Calculated properties

Ni3Sn4 [C2/m], Ni3Sn4-type structure, axes b < c < a, β = 105°, in tension along [001], other stresses relaxed; DFT-r2SCAN; strain energy at 1% tensile strain 0.8 meV per atom; strain energy at 2.5% tensile strain 4.6 meV per atom; strain energy at 5% tensile strain 16.4 meV per atom; strain energy at 7.5% tensile strain 33.1 meV per atom; strain energy at 8.8% tensile strain 42.5 meV per atom; strain energy at 10% tensile strain 52.3 meV per atom
TiN [Fm-3m, no. 225], N atom adsorption on the (100) surface, unreconstructed, with the step along [010], on the vicinal (501) surface with terraces 10.5 Å wide, one N per 8.4 Å of step, with N at the step, bonded to 1 N of the step's foot, 1 Ti of the step's foot and 1 Ti of the terrace; DFT-PBEsol; vertical distance above the unrelaxed step edge -0.92 Å; signed horizontal distance from the ideal, unrelaxed step edge (downhill positive) 2.72 Å; minimum N-N distance 1.38 Å
GaAlSb2 [P-4m2, no. 115], substitutional Sc impurity at the Al site (Sc_Al), atomically ordered alloy, each species in equilibrium with its pure elemental phase; r²SCAN+rVV10 with HSE06 band edges (remark: not checked against measurements); formation energy with the Fermi level at midgap -0.17 eV; favoured charge state with the Fermi energy at the middle of the band gap 0.00 e
rutile SnO2 [P42/mnm, no. 136], substitutional Ir impurity at the Sn site (Ir_Sn), charge +1, spin 1, about D2h symmetry, nucleus: Sn with 6 O at 2.06 to 2.08 Å, 5.87 Å from the atom with the most spin, mean of 4 alike; DFT-HSE06 (remark: the isotropic part lacks core polarization); A(¹¹⁹Sn) principal value (smallest in magnitude) 2.19 MHz; A(¹¹⁹Sn) principal value (middle in magnitude) 3.18 MHz; largest-magnitude principal value of the ¹¹⁹Sn hyperfine tensor 3.19 MHz
alpha-cristobalite SiO2 (101) surface carrying 4.9 × 10¹⁴ single silanols/cm², band of the O-H stretch of weakly hydrogen-bonded OH bonded to Si (the lower in wavenumber of 2 such; one mode per cell) at the reacting site before the step Sn-O-H* + HfCl4 → Sn-O-HfCl3* + HCl (earlier: SnCl4 binds at O-H and loses Cl as HCl, then H2O replaces the grafted group's Cl with OH, releasing HCl (three times)), slab model with a cell area of 1.6 nm²; r²SCAN+rVV10 (remark: such values missed their lab check in r2SCAN+rVV10; rough for a hydrogen-bonded group); band position with Morse anharmonic correction 3480 cm⁻¹
Ca adatom on free-standing monolayer 2H-WS2; rev-vdW-DF2 (remark: such values missed their lab check); trap level E_t − E_v (+2/+1) 0.17 eV; trap depth E_c − E_t (+2/+1) 1.69 eV; ε(+2/+1) vs. vacuum -5.76 eV
amorphous In-Ga-Zn oxide (In:Ga:Zn = 1:1:4), Zn atom (bonded to 4 O; 3.58 Å from the defect) at interstitial H (charge -1; as a hydroxyl; nearest metals Zn at 2.5 Å, Zn at 2.7 Å, Zn at 2.8 Å, Zn at 2.8 Å and Ga at 3.0 Å); DFT-r2SCAN (remark: such values missed their lab check; a learned potential made the glass; metals trap two of the electrons, and in HSE06 such forms are almost never as stable as charge +1); ⁶⁷Zn NMR quadrupolar coupling parameter C_Q 23.3 MHz; quadrupolar asymmetry parameter η_Q 0.63
β-Si3N4(0001) with 6.0 NH2 and 6.0 NH per nm², band of the rock of CH3 bonded to O (4 modes per cell) at the reacting site after the step N-H* + SiPh(OMe)3 → N-SiPh(OMe)2* + MeOH, 1.5 nm² cell; DFT-PBEsol (remark: such values missed their lab check in r2SCAN+rVV10; the product may have lower forms); intensity-weighted ⟨ν̃_harm⟩ 1155 cm⁻¹